DFT results

Within r²SCAN, B12Mg8O25Te (P-43m) is found to have a mean atomic volume of 9.8 Å³/atom. Within r2SCAN+rVV10, AlKNaNi2Rh2Si3 (P4/nmm) is found to have a B0 of 31 GPa. inverse Heusler CoMn2Si (F-43m) was studied in r²SCAN, where its B0 equals 167 GPa. Within r²SCAN, zinc-blende CoN is found to have a site magnetic moment (max.) of 1.12 μ_B, a magnetisation μ0M of 0.00 T, an abs((N_↑ − N_↓)/(N_↑ + N_↓)) at EF of 0.00 % and a FM stabilisation energy against the most favourable competing order of -37 meV per magnetic atom. Within r²SCAN, As2Mg3O8 (P21/c) is found to have a rigidity modulus of 39 GPa and a modulus of elasticity in tension of 100 GPa. Cs2GeSe3 (C2/m) was studied in HSE, where its computed direct gap Eg^dir equals 2.79 eV. NO2TaTi2 (P3121) was studied in r²SCAN, where its theoretical density equals 8.43 g/cm3, its formation energy with respect to competing phases equals 68 meV per atom, its atomization energy per atom equals 6.93 eV per atom and its DOS at EF equals 0.11 per eV per atom. Al4CsLiSb2Te4 (Imm2) was studied in HSE, where its computed direct gap Eg^dir equals 1.81 eV and its computed band-gap energy (incl. SOC) equals 1.65 eV. The H_i defect in PdSnTe (P213) was studied in r²SCAN, where its interstitial hydrogen binding energy equals -0.28 eV, its ΔV_rel(H_i) equals 4.1 Å^3 and its total magnetic moment of the cell with one extra H atom relative to the pristine cell equals 0.00 μ_B. Within r²SCAN, Ti3N2 (Cmcm) is found to have a rigidity modulus of 97 GPa and a modulus of elasticity in tension of 255 GPa. LaHfTaO6 (Pmc21) was studied in r²SCAN, where its theoretical density equals 8.19 g/cm3 and its atomization energy per atom equals 7.53 eV per atom. Within r²SCAN, Zr2Si2AsTe (P4mm) is found to have a net magnetization of 0.00 μ_B/atom.